Simulation summary

compound	symmetry	case	functional	remark	result
Zn3SeTe2	Imm2, #44	-	PBEsol	-	theoretical minimum direct energy gap 1.028 eV
VAsP	Pnma	-	PBE	-	formation enthalpy -0.38 eV/atom
WTaS2Se2	P3m1, #156	under biaxial strain of +2.4% in the (0001) plane, other dimensions fixed	PBE+D3(BJ)	-	D(E) averaged from about 0.2 eV below to about 0.2 eV above E_F 0.433 states/eV per atom; elastic strain energy 16.52 meV/atom; mean in-plane normal stress in the tension-positive convention 5.522 GPa
TaSbF	P3m1	-	PBE+D3(BJ)	doubtful	c 6.846 Å
CdO	-	sheet, +2.4% biaxial strain in its plane	rSCAN	doubtful	elastic strain energy 25.46 meV/atom; average in-plane stress σ_2D (+ tensile, − compressive) 3.275 N/m
2H-AlN	-	-1.5% isotropic strain within the (0001) plane	MACE-MPA-0 (machine-learned potential)	-	softest optical mode frequency at q = 0 (negative if unstable) 220.2 1/cm
SrCaTi2O6	Cmmm	-1% biaxial strain in the (001) plane	rigid-ion Morse (force field)	-	elastic strain energy 1.970 meV/atom; mean in-plane normal stress in the tension-positive convention -2.700 GPa
AlGa2InO6	R3, #146	-1.5% isotropic strain within the (0001) plane	PBEsol	-	elastic strain energy 6.625 meV/atom; mean in-plane normal stress in the tension-positive convention -6.800 GPa
Sn6S5Se	P-3m1	-	MACE-MPA-0 (machine-learned potential)	-	K_0 56 GPa
In2PdSi2	P-3m1, #164	-	PET-OMAD-S (machine-learned potential)	-	softest optical mode frequency at q = 0 (negative if unstable) 44.58 1/cm
Ni3Pd	Cmmm, #65	-	EAM (force field)	without LO-TO splitting	highest Γ-point phonon frequency 294 1/cm
TiSi2O6	C222, #21	C222 site ordering, fraction of unlike pairs = 67%	AM05+U	-	theoretical band-gap energy 4.39 eV